When diffusion of interstitial sulfur in tungsten carbide (P-6m2) (stable configuration: substitutional S on the C sublattice plus the ejected C atom) is calculated with r2SCAN+rVV10 on rescaled r2SCAN geometries (remark: not checked against measurements; the small cell strains the saddle, raising its energy; a lower path may have been missed), the activation barrier for 3D migration neglecting zero-point vibrational energy is 5.10 eV and the energy barrier to diffusion in 3D with zero-point vibrational energy from r2SCAN is 5.10 eV.